Simulation summary

With DFT-HSE06, we obtain for NaLiRaSnSe<sub>4</sub> (I-4, No. 82) (+2.4% uniaxial deformation along [001]) a theoretical electronic band gap of 2.91 eV.

With rVV10, we obtain for WMoS<sub>4</sub> (R3m, No. 160) a mean atomic volume of 18.5 Å^3/atom.